## ZrTiW2Si2 (space group P4mm)
vdW-DF-cx results
density of states within about 0.2 eV of the Fermi level: 0.640 states/eV per atom

## LaLu2In3 (space group P4/mmm)
HSE06 results
density of states within about 0.2 eV of the Fermi level: 0.471 states/eV per atom
shear modulus (Hill average): 29.06 GPa
Young's modulus (Hill average): 74.72 GPa
elastic constant C11: 73.21 GPa
elastic constant C12: 52.81 GPa
elastic constant C13: 47.24 GPa

## Y3O (space group P6_322), at the lattice parameters of Sc3O
optB86b-vdW results
density of states within about 0.2 eV of the Fermi level: 1.024 states/eV per atom

## NiAu2Cu (space group Pmmm)
LDA results
density of states within about 0.2 eV of the Fermi level: 0.517 states/eV per atom
mean Fermi velocity: 5.204 10⁵ m/s

## ScAl2 (space group P6/mmm)
PBEsol results
density of states within about 0.2 eV of the Fermi level: 0.390 states/eV per atom
mean Fermi velocity: 5.389 10⁵ m/s

## Cu2HfP2 (space group P-3m1)
LDA results
density of states within about 0.2 eV of the Fermi level: 0.130 states/eV per atom

## NbRh (space group P2/m), at 9 GPa
HSE06 results
density of states within about 0.2 eV of the Fermi level: 0.765 states/eV per atom

## HfTiSe2Te2 (space group Pm), +0.5% biaxial strain in the (100) plane
LDA results
density of states within about 0.2 eV of the Fermi level: 0.335 states/eV per atom

## rock-salt TaC (space group Fm-3m), ε_biax = -1% in the (110) plane
LDA (VWN) results
density of states within about 0.2 eV of the Fermi level: 0.313 states/eV per atom
mean Fermi velocity: 9.428 10⁵ m/s

## 1T-HfTe2 (space group P-3m1)
rVV10 results
density of states within about 0.2 eV of the Fermi level: 0.262 states/eV per atom
mean Fermi velocity: 3.851 10⁵ m/s

## LaCuAl3 (space group I4mm), at the lattice parameters of LaAuAl3
PBEsol results
density of states within about 0.2 eV of the Fermi level: 0.293 states/eV per atom
Drude plasma energy (mean over directions): 4.124 eV
Drude plasma energy (in the basal plane): 4.354 eV
Drude plasma energy (along c): 3.618 eV
resistivity times mean free path, ρλ (mean over directions): 20.63 10⁻¹⁶ Ω m²
resistivity times mean free path, ρλ (in the basal plane): 18.96 10⁻¹⁶ Ω m²

## CuPdIn (space group C2/m), on the lattice of PtPdIn
SG4 results
density of states within about 0.2 eV of the Fermi level: 0.399 states/eV per atom